Simulation summary

Task: estimate the HSE06 result for N on O's site near the interface of SiO2 on the polar faces of Al0.25Ga0.75N (5.5 Å into the amorphous SiO2 from interface 2, the N face, (000-1), of Al0.25Ga0.75N against SiO2, at a site bonded to 2 Si) (remark: one site in one model; its depth differs with its charge; this method missed its lab check; includes rebonding).
Answer: vertical charge transition level above the Al0.25Ga0.75N VBM (charge 0 → -1) 4.23 eV, reorganization energy in the final charge state, q = 0 → -1 1.50 eV, vertical charge transition level above the Al0.25Ga0.75N VBM (charge -1 → 0) 0.54 eV, reorganization energy in the final charge state, q = -1 → 0 2.19 eV and 1D configuration coordinate offset ΔQ, charge states 0/-1 12.4 amu^½ Å